bare rutile TiO2(110), ordered monolayer of the sulfonic acid C4H10O3S (R-SO3H → RSO3* + H*, R = butyl, H* on a surface anion), 2.61 molecules per nm², 1 per cell; r2SCAN+rVV10 on rev-vdW-DF2 geometries (remark: this kind of calculation missed its lab check; sensitive to the slab's thickness; such changes were mostly too negative); work function change upon coating (vacuum level shift, no band bending): -1.39 eV
pristine Pt(111), ordered monolayer of the carboxylic acid C11H5F17O2 (R-COOH → RCOO* + ½ H2, R = 1H,1H,2H,2H-perfluorodecyl), coverage 3.75 molecules nm⁻², 1 per surface cell; optB88-vdW on rev-vdW-DF2 geometries (remark: this kind of calculation missed its lab check; such changes were mostly too negative; noisy by about 0.05 eV); ΔWF upon coating: 0.18 eV
bare Rh(111), ordered monolayer of the phosphonic acid C11H26NO3P (R-PO(OH)2 → RPO3H* + ½ H2, R = 11-aminoundecyl), 4.02 molecules per nm², 1 per cell; r2SCAN+rVV10 on rev-vdW-DF2 geometries (remark: this kind of calculation missed its lab check; such changes were mostly too negative); ΔWF upon coating: -1.99 eV
pristine Ir(111), ordered monolayer of the amine C6H7N (R-NH2 → RNH2*, R = phenyl), coverage 5.24 molecules nm⁻², 2 per surface cell; BEEF-vdW on rev-vdW-DF2 geometries (remark: this kind of calculation missed its lab check; such changes were mostly too negative; not every molecule is bonded to the surface); ΔWF upon coating: -2.12 eV
pristine Ti(0001), ordered monolayer of the phosphonic acid C18H39O3P (R-PO(OH)2 → RPO3H* + ½ H2, R = octadecyl), coverage 3.85 molecules nm⁻², 2 per surface cell; r2SCAN+rVV10 on rev-vdW-DF2 geometries (remark: this kind of calculation missed its lab check; r2SCAN+rVV10's magnetism here may be an artefact; such changes were mostly too negative; a packing that reacted further is lower, so the layer may not last; without spin, though the layer may be magnetic); ΔWF upon coating: -2.50 eV
bare tetragonal SrTiO3(001), TiO2-ended, ordered monolayer of the phosphonic acid C6H7O3P (R-PO(OH)2 → RPO3H* + H*, R = phenyl, H* on a surface anion), coverage 3.3 molecules nm⁻², 1 per surface cell; BEEF-vdW on rev-vdW-DF2 geometries (remark: this kind of calculation missed its lab check; such changes were mostly too negative); work function change upon coating (vacuum level shift, no band bending): -1.05 eV
bare wurtzite ZnO(10-10), ordered monolayer of the amine C18H39N (R-NH2 → RNH2*, R = octadecyl), 4.47 molecules per nm², 3 per cell; BEEF-vdW on rev-vdW-DF2 geometries (remark: this kind of calculation missed its lab check; such changes were mostly too negative); work function change upon coating (vacuum level shift, no band bending): -2.55 eV
clean (001) surface of monoclinic WO₃, ordered monolayer of C6H6O (R-OH → RO* + H*, R = phenyl, H* on a surface anion), coverage 1.84 molecules nm⁻², 1 per surface cell; optB88-vdW on rev-vdW-DF2 geometries (remark: this kind of calculation missed its lab check; such changes were mostly too negative; protons moved, so the layer isn't quite the equation's product); work function change upon coating (vacuum level shift, no band bending): -0.96 eV
bare Pd(111), ordered monolayer of the carboxylic acid C9H18O2 (R-COOH → RCOO* + ½ H2, R = octyl), 5.09 molecules per nm², 1 per cell; optB88-vdW on rev-vdW-DF2 geometries (remark: this kind of calculation missed its lab check; r2SCAN+rVV10's magnetism here may be an artefact; such changes were mostly too negative; noisy by about 0.05 eV); ΔWF upon coating: -1.34 eV
hydroxylated monoclinic ZrO2(-111), with 4.5 bridging OH per nm², ordered monolayer of the silanetriol C18H40O3Si (O-H* + R-Si(OH)3 → O-Si(OH)2R* + H2O, R = octadecyl), 4.51 molecules per nm², 2 per cell; rev-vdW-DF2 (remark: this kind of calculation missed its lab check; such changes were mostly too negative; the silanes aren't cross-linked; includes a rearrangement of the surface); work function change upon coating (vacuum level shift, no band bending): 0.72 eV
pristine Ag(111), ordered monolayer of the phosphonic acid C4H11O3P (R-PO(OH)2 → RPO3* + H2, R = butyl), coverage 3.47 molecules nm⁻², 1 per surface cell; r2SCAN+rVV10 on rev-vdW-DF2 geometries (remark: this kind of calculation missed its lab check; such changes were mostly too negative); ΔWF upon coating: 0.23 eV
pristine W(110), ordered monolayer of the phosphonic acid C6H2F5O3P (R-PO(OH)2 → RPO3H* + ½ H2, R = pentafluorophenyl), coverage 4.04 molecules nm⁻², 2 per surface cell; r2SCAN+rVV10 on rev-vdW-DF2 geometries (remark: this kind of calculation missed its lab check; such changes were mostly too negative); ΔWF upon coating: -1.32 eV
unmodified RuAl (110) surface, ordered monolayer of the carboxylic acid C13H10O2 (R-COOH → RCOO* + ½ H2, R = biphenyl-4-yl), coverage 3.99 molecules nm⁻², 2 per surface cell; optB88-vdW on rev-vdW-DF2 geometries (remark: this kind of calculation missed its lab check; r2SCAN+rVV10's magnetism here may be an artefact; such changes were mostly too negative; noisy by about 0.05 eV); ΔWF upon coating: -1.32 eV
bare SnO₂(110) in the rutile structure, ordered monolayer of the carboxylic acid C12H24O3 (R-COOH → RCOO* + H*, R = 11-hydroxyundecyl, H* on a surface anion), coverage 4.66 molecules nm⁻², 2 per surface cell; BEEF-vdW on rev-vdW-DF2 geometries (remark: this kind of calculation missed its lab check; sensitive to the slab's thickness; such changes were mostly too negative; not every molecule is bonded to the surface; protons moved, so the layer isn't quite the equation's product); work function change upon coating (vacuum level shift, no band bending): -1.83 eV
bare TiN(100), ordered monolayer of the carboxylic acid C7H5F9O2 (R-COOH → RCOO* + ½ H2, R = 1H,1H,2H,2H-perfluorohexyl), 2.8 molecules per nm², 1 per cell; rev-vdW-DF2 (remark: this kind of calculation missed its lab check; such changes were mostly too negative); ΔWF upon coating: 0.74 eV
bare Mo(110), ordered monolayer of the carboxylic acid C8H8O2 (R-COOH → RCOO* + ½ H2, R = benzyl), 4.09 molecules per nm², 2 per cell; rev-vdW-DF2 (remark: this kind of calculation missed its lab check; such changes were mostly too negative; a carboxylate has bent over, and binds through its carbon too); ΔWF upon coating: -0.71 eV
pristine Ru(0001), ordered monolayer of the carboxylic acid C8H8O2 (R-COOH → RCOO* + ½ H2, R = benzyl), coverage 3.17 molecules nm⁻², 1 per surface cell; r2SCAN+rVV10 on rev-vdW-DF2 geometries (remark: this kind of calculation missed its lab check; such changes were mostly too negative); ΔWF upon coating: -1.33 eV
pristine Ta(110), ordered monolayer of the thiol C11H24S (R-SH → RS* + ½ H2, R = undecyl), coverage 3.72 molecules nm⁻², 2 per surface cell; rev-vdW-DF2 (remark: this kind of calculation missed its lab check; such changes were mostly too negative); ΔWF upon coating: -2.08 eV
unmodified TiC (100) surface, ordered monolayer of the phosphonic acid C4H11O3P (R-PO(OH)2 → RPO3H* + ½ H2, R = butyl), coverage 3.57 molecules nm⁻², 1 per surface cell; r2SCAN+rVV10 on rev-vdW-DF2 geometries (remark: this kind of calculation missed its lab check; such changes were mostly too negative); ΔWF upon coating: -0.14 eV
pristine Co(0001), ordered monolayer of the phosphonic acid C12H11O3P (R-PO(OH)2 → RPO3H* + ½ H2, R = biphenyl-4-yl), coverage 4.76 molecules nm⁻², 2 per surface cell; rev-vdW-DF2 (remark: this kind of calculation missed its lab check; such changes were mostly too negative); ΔWF upon coating: -2.61 eV
unmodified GaN (101̄0) surface, ordered monolayer of the thiol C6HF5S (R-SH → RS* + H*, R = pentafluorophenyl, H* on a surface anion), coverage 3.04 molecules nm⁻², 1 per surface cell; rev-vdW-DF2 (remark: this kind of calculation missed its lab check; such changes were mostly too negative); work function change upon coating (vacuum level shift, no band bending): 0.46 eV
pristine Cu(100), ordered monolayer of the alcohol C12H26O (R-OH → RO* + ½ H2, R = dodecyl), coverage 4.51 molecules nm⁻², 2 per surface cell; optB88-vdW on rev-vdW-DF2 geometries (remark: this kind of calculation missed its lab check; such changes were mostly too negative; noisy by about 0.05 eV); ΔWF upon coating: -1.10 eV
bare MgO(100), ordered monolayer of the carboxylic acid C13H26O2 (R-COOH → RCOO* + H*, R = dodecyl, H* on a surface anion), 4.55 molecules per nm², 2 per cell; rev-vdW-DF2 (remark: this kind of calculation missed its lab check; such changes were mostly too negative); work function change upon coating (vacuum level shift, no band bending): 0.77 eV
4H-SiC (0001) bearing a single OH on each uppermost Si atom, ordered monolayer of the silanetriol C11H27NO3Si (O-H* + R-Si(OH)3 → O-Si(OH)2R* + H2O, R = 11-aminoundecyl), coverage 3.49 molecules nm⁻², 2 per surface cell; BEEF-vdW on rev-vdW-DF2 geometries (remark: this kind of calculation missed its lab check; on the hexagonally stacked one of this polytype's two terraces; such changes were mostly too negative; the silanes aren't cross-linked; the uncoated slab has two close forms, which differ in work function); work function change upon coating (vacuum level shift, no band bending): 0.30 eV